Calculated properties

At the transition-state theory on rev-vdW-DF2//r2SCAN+rVV10 level, the reaction GeH3* + H* → GeH2* + H2(g) (elimination from an adsorbed fragment; the group's H leaves with the other site's H) at two bonded surface atoms (Si-GeH3 and Si-H) on otherwise H-covered Si(110) (1.25 nm² cell) (remark: not checked against measurements; may be too high, as the path was followed without spin) shows a log10 of the rate constant of crossing the barrier in s⁻¹ (400 °C) of -2.4, a log10 of the rate constant of crossing the barrier in s⁻¹ (600 °C) of 1.2, a log10 of the rate constant of crossing the barrier in s⁻¹ (800 °C) of 3.4 and a log10 of the rate constant of crossing the barrier in s⁻¹ (1000 °C) of 5.0. At the transition-state theory on ωB97M-V//r2SCAN+rVV10 level, the reaction N-H* + N-Hf(NH2)3* → (N)2Hf(NH2)2* + NH3 (condensation; following N-H* + HfCl4 → N-HfCl3* + HCl and then N-HfCl3* + NH3 → N-HfCl2(NH2)* + HCl and then N-HfCl2(NH2)* + NH3 → N-HfCl(NH2)2* + HCl and then N-HfCl(NH2)2* + NH3 → N-Hf(NH2)3* + HCl; the grafted Hf is bonded to one N and two NH2 of the surface) on β-Si₃N₄(0001) substrate with reactive-site densities of 6.0 NH₂/nm² and 6.0 NH/nm² (1.50 nm² cell) (remark: not checked against measurements) shows a log10 of the rate constant of crossing the barrier in s⁻¹ (100 °C) of 9.6, a log10 of the rate constant of crossing the barrier in s⁻¹ (200 °C) of 10.3, a log10 of the rate constant of crossing the barrier in s⁻¹ (300 °C) of 10.8 and a log10 of the rate constant of crossing the barrier in s⁻¹ (400 °C) of 11.1. At the transition-state theory on RPBE//r2SCAN+rVV10 level, the reaction Cl* + H* → HCl (ligand's removal by adsorbed hydrogen; following HCl → Cl* + H*) on adsorbate-free W(110) (1.13 nm² cell) (remark: not checked against measurements; the products lie above the transition state) shows a log10 of the rate constant of crossing the barrier in s⁻¹ (100 °C) of -14.4, a log10 of the rate constant of crossing the barrier in s⁻¹ (200 °C) of -8.2, a log10 of the rate constant of crossing the barrier in s⁻¹ (300 °C) of -4.1 and a log10 of the rate constant of crossing the barrier in s⁻¹ (400 °C) of -1.3. At the transition-state theory on rev-vdW-DF2//r2SCAN+rVV10 level, the reaction SiH3CH3(g) → SiH2CH3* + H* (dissociative adsorption) at the two atoms of one dimer (bare Si and bare Si) on clean Si(001)-(2×1) with one P atom in the nearest equivalent top-layer site not bonded to the reaction site (2.36 nm² cell) (remark: r2SCAN+rVV10 missed its lab check on barriers) shows a log10 of the rate constant of crossing the barrier in s⁻¹ (from the adsorbed state, 800 °C) of 10.3 and a log10 of the rate constant of crossing the barrier in s⁻¹ (from the adsorbed state, 1000 °C) of 10.6.